L12 In3Y, (001)-oriented single crystal, current in the (001) plane at 90° to [100], completely diffuse boundary scattering at the surfaces by r²SCAN + a Boltzmann size-effect model (remark: not checked against measurements; its bulk resistivity comes from a calculation that missed its lab check) => ρ_film (5 nm, 295 K) 24.0 uOhm cm, ρ_film (10 nm, 295 K) 19.0 uOhm cm, ρ_film (20 nm, 295 K) 16.1 uOhm cm
AgLi2Sn (space group F-43m, #216), monocrystalline with (110) top facet, current flow along [1-10], zero surface specularity by r²SCAN + a Boltzmann size-effect model (remark: not checked against measurements; its bulk resistivity comes from a calculation that missed its lab check) => ρ_film (5 nm, 295 K) 18.5 uOhm cm, ρ_film (10 nm, 295 K) 14.1 uOhm cm, ρ_film (20 nm, 295 K) 11.5 uOhm cm
Ag5Ba (space group P6/mmm, #191), monocrystalline with (10-10) top facet, current flow along [0001], zero surface specularity by r²SCAN + a Boltzmann size-effect model (remark: not checked against measurements; its bulk resistivity comes from a calculation that missed its lab check) => ρ_film (5 nm, 295 K) 18.3 uOhm cm, ρ_film (10 nm, 295 K) 15.3 uOhm cm, ρ_film (20 nm, 295 K) 13.9 uOhm cm
LuSi (space group Cmcm), (101) top surface, current along [10-1], single crystal with fully diffuse surfaces by r²SCAN + a Boltzmann size-effect model (remark: not checked against measurements; its bulk resistivity comes from a calculation that missed its lab check) => ρ_film (5 nm, 295 K) 67.1 uOhm cm, ρ_film (10 nm, 295 K) 50.6 uOhm cm, ρ_film (20 nm, 295 K) 41.6 uOhm cm
body-centered tetragonal indium metal, orientation-averaged, single crystal, diffuse surface scattering (p = 0) by RPBE + a Boltzmann size-effect model => ρ_film (5 nm, 295 K) 19.1 uOhm cm, ρ_film (10 nm, 295 K) 15.2 uOhm cm, ρ_film (20 nm, 295 K) 13.1 uOhm cm, ρ_film (50 nm, 295 K) 12.0 uOhm cm
Hf2Si (dihafnium silicide) (space group I4/mcm, #140), monocrystalline with (111) top facet, current flow along [10-1], zero surface specularity by r²SCAN + a Boltzmann size-effect model (remark: not checked against measurements; its bulk resistivity comes from a calculation that missed its lab check) => ρ_film (5 nm, 295 K) 55.0 uOhm cm, ρ_film (10 nm, 295 K) 41.3 uOhm cm, ρ_film (20 nm, 295 K) 33.6 uOhm cm
D022-Ga3Ti, monocrystalline with (101) top facet, current flow along [010], zero surface specularity by r²SCAN + a Boltzmann size-effect model (remark: not checked against measurements; its bulk resistivity comes from a calculation that missed its lab check) => ρ_film (5 nm, 295 K) 30.4 uOhm cm, ρ_film (10 nm, 295 K) 21.2 uOhm cm, ρ_film (20 nm, 295 K) 16.1 uOhm cm
B2 GaRu, (001)-oriented single crystal, current in the (001) plane at 90° to [100], completely diffuse boundary scattering at the surfaces by r²SCAN + a Boltzmann size-effect model (remark: not checked against measurements; its bulk resistivity comes from a calculation that missed its lab check) => ρ_film (5 nm, 295 K) 14.9 uOhm cm, ρ_film (10 nm, 295 K) 12.5 uOhm cm, ρ_film (20 nm, 295 K) 11.4 uOhm cm
Rh2Si (space group Pnma), averaged over orientations, single crystal with fully diffuse surfaces by r²SCAN + SOC + a Boltzmann size-effect model (remark: not checked against measurements; its bulk resistivity comes from a calculation that missed its lab check) => ρ_film (5 nm, 295 K) 78.4 uOhm cm, ρ_film (10 nm, 295 K) 70.1 uOhm cm, ρ_film (20 nm, 295 K) 66.2 uOhm cm, ρ_film (50 nm, 295 K) 64.0 uOhm cm
MgNi2Sn (space group Fm-3m), averaged over orientations, single crystal with fully diffuse surfaces by r²SCAN + SOC + a Boltzmann size-effect model (remark: not checked against measurements; its bulk resistivity comes from a calculation that missed its lab check) => ρ_film (5 nm, 295 K) 17.5 uOhm cm, ρ_film (10 nm, 295 K) 13.4 uOhm cm, ρ_film (20 nm, 295 K) 11.1 uOhm cm, ρ_film (50 nm, 295 K) 9.60 uOhm cm
Au2Si2Y (space group I4/mmm, #139), monocrystalline with (111) top facet, current flow along [1-10], zero surface specularity by r²SCAN + a Boltzmann size-effect model (remark: not checked against measurements; its bulk resistivity comes from a calculation that missed its lab check) => ρ_film (5 nm, 295 K) 35.9 uOhm cm, ρ_film (10 nm, 295 K) 27.4 uOhm cm, ρ_film (20 nm, 295 K) 22.8 uOhm cm
AlB2 (aluminium diboride) (space group P6/mmm, #191), monocrystalline with (0001) top facet, current flow along [11-20], zero surface specularity by r²SCAN + a Boltzmann size-effect model (remark: not checked against measurements; its bulk resistivity comes from a calculation that missed its lab check) => ρ_film (5 nm, 295 K) 17.2 uOhm cm, ρ_film (10 nm, 295 K) 11.1 uOhm cm, ρ_film (20 nm, 295 K) 7.70 uOhm cm